First-principles data

Compound & Theory & Remark & Result \\
\hline
Cmcm Nb2B3(010) on Cc BiScO3(010) & r2SCAN+rVV10 & this method failed a lab check: work of separation & work of separation 3.21 J m-2 \\
CuAu(101) on N-ended Ta2N(−12−11) (ε-Fe2N structure) & r2SCAN+rVV10 & - & work of separation 2.63 J m-2; work of adhesion (limited to the metal's work of cohesion) 2.63 J m-2; Young's contact angle 29 °; separation between the metal and substrate slabs 1.49 Å \\
Ba$_{3}$As$_{2}$O$_{8}$(01$\bar{1}$2)/InSb(110) interface & r2SCAN+rVV10 & - & work of separation 0.41 J m-2; d$_{min}$ (film–substrate) 2.23 Å; potential step due to the interface dipole -1.06 eV \\
Fddd Ag2SO4(111) on I41/amd HfSiO4(110) & r2SCAN+rVV10 & - & work of separation 0.91 J m-2; d$_{min}$ (film–substrate) 2.15 Å; potential step due to the interface dipole -1.51 eV \\